Q: What does r2SCAN+rVV10 give for a Hf atom (in Cl5H5HfN3Si2; bonded to 3 N, and to 4 N of the surface) of the adsorbed product of the step Hf-N-H* + Si2Cl6 → Hf-N-Si(SiCl3)Cl2* + HCl (earlier: HfCl4 binds at N-H and loses Cl as HCl, then NH3 replaces the grafted group's Cl with NH2, releasing HCl (three times); SiCl3 = trichlorosilyl) on β-Si3N4(0001) with 6.0 NH2 and 6.0 NH per nm² (coverage 0.67 per nm²) (remark: the product may have lower forms)?
A: The shortest Hf-N bond distance is 2.10 Å, the distance from Hf to its farthest bonded N neighbor is 2.30 Å, the d_min(Hf_ads–N_surf) is 2.13 Å, the longest Hf–N bond length to the surface is 2.55 Å and the z − z(top heavy atom of the adsorbate-free surface) is 0.6 Å.

Task: estimate the r2SCAN+rVV10 result for a Hf atom (in C12H33HfN4; bonded to 4 N, and to O of the surface) of reacted Hf(NEtMe)4 (turned into C12H33HfN4 (with H from the slab, on O)) on hydroxylated bixbyite In2O3(111) surface with 3.4 bridging OH groups per nm² (coverage 0.56 per nm²) (remark: other products may be lower).
Answer: shortest Hf-N bond distance 2.05 Å, distance from Hf to its farthest bonded N neighbor 2.35 Å, adsorbate–substrate bond distance d(Hf–O) 2.11 Å and z − z(top heavy atom of the adsorbate-free surface) 2.0 Å